Calculated properties

SrGaSnH [P3m1, #156] by r²SCAN => distance to the next valence band 0.00 eV
ScHBr₂ [R3m, #160] by r2SCAN+rVV10 => distance to the next valence band 0.96 eV
C₁₀H₈AgN₃O₂ [P2/c, #13] by r2SCAN+rVV10 => distance to the next valence band 0.00 eV
BiZrTaO₆ [P3̄1c, #163] by r²SCAN => distance to the next valence band 1.14 eV
Ba2Ca2Sb2Se [I4/mmm] by r2SCAN+rVV10 => distance to the next valence band 0.00 eV
C₁₆H₁₂K₂O₆ [P2₁/c, #14] by r2SCAN+rVV10 => distance to the next valence band 0.00 eV
Cs₃LiCe₂Se₆ [C2/m, #12] by r2SCAN+rVV10 => distance to the next valence band 0.00 eV
Sn₃GeS₆ [P2₁/m, #11] by r2SCAN+rVV10 => distance to the next valence band 0.28 eV